Computed values

Crystal; Space group; Theory; Result
La2Pt(201) surface; Pnma; r2SCAN meta-GGA; work function φ 2.53 eV
KLaTiOF6; P21; derived from HSE06, and from the study of self-trapping (r2SCAN, with the carrier's self-interaction removed), with any spin-orbit correction; calculated band gap (including any spin-orbit correction) minus the self-trapped electron level depth 2.92 eV
Pt8AlGe7; Pm; OFR2; formation energy per atom -0.55 eV per atom
Ca3Sn2O7(100) surface; Cmc21; r2SCAN meta-GGA; ionization potential (IP) 4.90 eV